Computed values

## Pca2₁ ZrO2 with 3.12% Mg on cation sites, compensated by vacancies on 1.56% of O sites, (001)-oriented film, ε = -1% (biaxial), one Zr31MgO63 special quasirandom structure, monodomain, x1 along the long cell axis, x3 along P referenced to fluorite
DFT-PBEsol results
remark: not checked against measurements
elastic stiffness coefficient c44 (Voigt notation): 77 GPa
elastic stiffness coefficient c55 (Voigt notation): 81 GPa
elastic stiffness coefficient c66 (Voigt notation): 118 GPa

## polar o-HfO2 with 6.25% of the cations replaced by Ti, (001)-oriented film, ε = -3% (biaxial), one Hf30Ti2O64 special quasirandom structure, monodomain, x1 along the long cell axis, x3 along P referenced to fluorite
DFT (LDA) results
remark: not checked against measurements
elastic stiffness coefficient c44 (Voigt notation): 98 GPa
elastic stiffness coefficient c55 (Voigt notation): 115 GPa
elastic stiffness coefficient c66 (Voigt notation): 168 GPa

## Pca2₁ HfO2 with 3.12% Mn on cation sites, compensated by vacancies on 1.56% of O sites, cell and ions relaxed to zero stress, single Hf31MnO63 SQS cell, single-domain state, 1 along the long axis, 3 along P measured from the fluorite phase
DFT (LDA) results
remark: not checked against measurements
elastic stiffness coefficient c44 (Voigt notation): 88 GPa
elastic stiffness coefficient c55 (Voigt notation): 92 GPa
elastic stiffness coefficient c66 (Voigt notation): 131 GPa

## Pca2₁ Hf0.75Zr0.25O2 with 6.25% Sr on cation sites, compensated by vacancies on 3.12% of O sites, cell and ions relaxed to zero stress, single Hf23Zr7Sr2O62 SQS cell, single-domain state, 1 along the long axis, 3 along P measured from the fluorite phase
r2SCAN+rVV10 results
remark: not checked against measurements
elastic stiffness coefficient c44 (Voigt notation): 90 GPa
elastic stiffness coefficient c55 (Voigt notation): 81 GPa
elastic stiffness coefficient c66 (Voigt notation): 110 GPa

## N-substituted o-ZrO2 (Pca2₁, polar) with N on 3.12% of anion sites and compensating vacancies on 1.56% of O sites, (001) film, biaxial misfit strain 0%, Zr32O61N2 computational cell, one domain, axis 1 longest, P defined relative to fluorite and pointing along axis 3
DFT-PBEsol results
remark: not checked against measurements
elastic stiffness coefficient c44 (Voigt notation): 77 GPa
elastic stiffness coefficient c55 (Voigt notation): 80 GPa
elastic stiffness coefficient c66 (Voigt notation): 111 GPa

## Pca2₁ ZrO2 with 3.12% Sr on cation sites, compensated by vacancies on 1.56% of O sites, (001)-oriented film, ε = +3% (biaxial), one Zr31SrO63 special quasirandom structure, monodomain, x1 along the long cell axis, x3 along P referenced to fluorite
r2SCAN+rVV10 results
remark: not checked against measurements
elastic stiffness coefficient c44 (Voigt notation): 73 GPa
elastic stiffness coefficient c55 (Voigt notation): 41 GPa
elastic stiffness coefficient c66 (Voigt notation): 76 GPa

## polar orthorhombic (Pca21) Hf0.5Zr0.5O2 with Ca on 6.25% of the cation sites and W on 6.25% of the cation sites, stress-free, one quasi-random Hf14Zr14Ca2W2O64 cell, single domain, axis 1 the long one and 3 along the polarization as counted from fluorite
DFT (LDA) results
remark: not checked against measurements
elastic stiffness coefficient c44 (Voigt notation): 85 GPa
elastic stiffness coefficient c55 (Voigt notation): 89 GPa
elastic stiffness coefficient c66 (Voigt notation): 126 GPa

## Pca2₁ ZrO2 with 3.12% Ca on cation sites, compensated by vacancies on 1.56% of O sites, (111)-oriented film, ε = +1% (biaxial), one Zr31CaO63 special quasirandom structure, monodomain, x1 along the long cell axis, x3 along P referenced to fluorite
DFT (r2SCAN) results
remark: not checked against measurements
elastic stiffness coefficient c44 (Voigt notation): 77 GPa
elastic stiffness coefficient c55 (Voigt notation): 67 GPa
elastic stiffness coefficient c66 (Voigt notation): 101 GPa

## polar orthorhombic (Pca21) ZrO2 with La on 6.25% of the cation sites and compensating vacancies on 1.56% of the O sites, (001) film at -3% biaxial strain, one quasi-random Zr30La2O63 cell, single domain, axis 1 the long one and 3 along the polarization as counted from fluorite
r2SCAN+rVV10 results
remark: not checked against measurements
elastic stiffness coefficient c44 (Voigt notation): 85 GPa
elastic stiffness coefficient c55 (Voigt notation): 91 GPa
elastic stiffness coefficient c66 (Voigt notation): 130 GPa

## Pca2₁ HfO2 with 6.25% Lu on cation sites, compensated by vacancies on 1.56% of O sites, (001)-oriented film, ε = 0% (biaxial), one Hf30Lu2O63 special quasirandom structure, monodomain, x1 along the long cell axis, x3 along P referenced to fluorite
DFT-PBEsol results
remark: not checked against measurements
elastic stiffness coefficient c44 (Voigt notation): 85 GPa
elastic stiffness coefficient c55 (Voigt notation): 83 GPa
elastic stiffness coefficient c66 (Voigt notation): 120 GPa

## polar orthorhombic (Pca21) HfO2 with Sr on 3.12% of the cation sites and compensating vacancies on 1.56% of the O sites, (001) film at -2% biaxial strain, one quasi-random Hf31SrO63 cell, single domain, axis 1 the long one and 3 along the polarization as counted from fluorite
DFT (r2SCAN) results
remark: not checked against measurements
elastic stiffness coefficient c44 (Voigt notation): 98 GPa
elastic stiffness coefficient c55 (Voigt notation): 97 GPa
elastic stiffness coefficient c66 (Voigt notation): 140 GPa

## Pca2₁ Hf0.5Zr0.5O2 with Y on 6.25% and Ta on 6.25% of the cation sites, (001)-oriented film, ε = -2% (biaxial), one Hf14Zr14Y2Ta2O64 special quasirandom structure, monodomain, x1 along the long cell axis, x3 along P referenced to fluorite
DFT (LDA) results
remark: not checked against measurements
elastic stiffness coefficient c44 (Voigt notation): 91 GPa
elastic stiffness coefficient c55 (Voigt notation): 103 GPa
elastic stiffness coefficient c66 (Voigt notation): 151 GPa